DFT results

Sb2 V1 W1 [P-6m2] / DFT (PBEsol) / electronic DOS in a window of about ±0.2 eV centered on the Fermi energy 0.894 states/eV per atom / avg. Fermi velocity vF 2.513 10⁵ m/s / largest local magnetic moment (spin contribution) 0.000 Bohr magnetons